Formula, Symmetry, Functional, Theoretical lowest direct bandgap [eV]
Ge5SeS4, C2/m, HSE06 hybrid DFT, 0.14